Calculated properties

| Compound | Symmetry | Method | ρ_calc [g/cm3] | Cohesion energy [eV atom⁻¹] | Fermi-level density of states [per eV per atom] |
|---|---|---|---|---|---|
| Au2BeGa2 | P3m1 | DFT (r2SCAN) | 10.74 | 3.32 | 0.254 |